Within r2SCAN+rVV10, a single Co atom adsorbed on a pseudomorphic Mo bilayer on Ta(110) (remark: the added element's arrangement is assumed) is found to have a distance to the nearest Mo atom (at the easiest hop's saddle) of 2.39 Å, a height above the clean surface's outermost atom (at the easiest hop's saddle) of 1.83 Å, a Bader charge (at the easiest hop's saddle) of -0.22 e and a magnitude of its Hirshfeld spin moment (at the easiest hop's saddle) of 1.99 μB. Within r2SCAN+rVV10, the W monomer on Mo(110) with a quarter of the first-layer atoms replaced by Zr (remark: the added element's arrangement is assumed) is found to have a distance to the nearest Mo atom (at its lowest site) of 2.45 Å, a height above the clean surface's outermost atom (at its lowest site) of 1.47 Å, a Bader charge (at its lowest site) of -0.39 e and a magnitude of its Hirshfeld spin moment (at its lowest site) of 0.00 μB.